Calculated properties

When the (01-13) surface of PtMo12S24 [P3m1] is calculated with r2SCAN+rVV10 (remark: may be polar), the surface energy γ is 1.19 J/m2.

We ran r2SCAN on the (11-1) surface of OsSiTe [P21/c] and found that its surface energy γ is 1.25 J/m2.

When the (10-1) surface of BiSc3Ge6Te12 [P-1] is calculated with r2SCAN, the surface energy γ is 0.23 J/m2.

When the (001) surface plane of MnGa6 [P21/m, no. 11] is calculated with r2SCAN, the surface energy γ is 0.70 J/m2.

We ran r2SCAN on the (100) surface plane of Al3F11 [C2/m, no. 12] and found that its surface energy γ is 0.86 J/m2.

When the (21-31) surface of KBa7Bi3Te3 [R3] is calculated with r2SCAN+rVV10 (remark: may be polar), the surface energy γ is 0.63 J/m2.

When the (010) surface plane of Cd11Zn4AlPTe15 [Cm, no. 8] is calculated with r2SCAN, the surface energy γ is 0.27 J/m2.

We ran r2SCAN+rVV10 on the (103) surface plane of CuAlBPN4 [I-4, no. 82] (remark: may be polar) and found that its surface energy γ is 2.32 J/m2.

We ran r2SCAN+U on the (3-2-18) surface plane of BaNi3O7 [R-3, no. 148] (without spin polarization) and found that its surface energy γ is 1.10 J/m2.

When the (100) surface plane of Ga3Al4SbAs4P2 [Imm2, no. 44] is calculated with r2SCAN, the surface energy γ is 0.77 J/m2.

We ran r2SCAN+rVV10 on the (331) surface plane of Tb5Ag2Sb [Fmmm, no. 69] and found that its surface energy γ is 1.17 J/m2.

When the (11-1) surface plane of Eu4ZrN4 [C2/c, no. 15] is calculated with r2SCAN, the surface energy γ is 0.70 J/m2.

We ran r2SCAN on the (11-1) surface plane of PbHfO4 [P2/c, no. 13] and found that its surface energy γ is 1.13 J/m2.

When the (100) surface of Zr3TaN4 [Pm-3m] is calculated with PBEsol, the surface energy γ is 1.61 J/m2.

We ran r2SCAN+rVV10 on the (101) surface plane of Sr2BiO4 [Pbam, no. 55] and found that its surface energy γ is 0.86 J/m2.

When the (11-23) surface of BeSe [R3m] is calculated with r2SCAN (remark: may be polar), the surface energy γ is 0.70 J/m2.

We ran r2SCAN on the (116) surface plane of NdNi2Ge2 [I4/mmm, no. 139] (without spin polarization) and found that its surface energy γ is 1.34 J/m2.

We ran r2SCAN on the (201) surface plane of Ta4PtZn2 [Cmmm, no. 65] and found that its surface energy γ is 2.37 J/m2.

When the (111) surface plane of Zn3Ta2O8 [C2/c, no. 15] is calculated with r2SCAN, the surface energy γ is 0.90 J/m2.

We ran r2SCAN+rVV10 on the (11-1) surface of Cs2NH2 [C2] (remark: perhaps lowered by a distortion) and found that its surface energy γ is 0.12 J/m2.

When the (001) surface plane of Ba16W7ReO39N [Cm, no. 8] is calculated with r2SCAN (remark: may be polar), the surface energy γ is 0.51 J/m2.

When the (11-1) surface plane of Li3CuGa2Al2Ge8N16 [P1, no. 1] is calculated with r2SCAN (remark: may be polar), the surface energy γ is 1.85 J/m2.

When the (10-10) surface of CaRh2Zn3 [P6/mmm] is calculated with PBEsol, the surface energy γ is 1.39 J/m2.

When the (0001) surface plane of Nb7S12F [R3, no. 146] is calculated with r2SCAN+rVV10, the surface energy γ is 0.43 J/m2.